DFT results

Within DFT-PBEsol, Mg₂Pb₅S₄Se₃ (R3m, rhombohedral) is found to have a calculated direct band gap of 0.469 eV.

C₂ZnN₂S₂ (P2₁/c, monoclinic) was studied in HSE12s, where its calculated direct band gap equals 4.404 eV.

Cd₄Se₃Te (Pmm2, orthorhombic) was studied in r2SCAN+D3(BJ), where its calculated direct band gap equals 0.888 eV.

Within RS-DDH, CsSbCl6 (R-3) (+1.2% biaxial strain in the (0001) plane) is found to have a calculated direct band gap of 4.912 eV.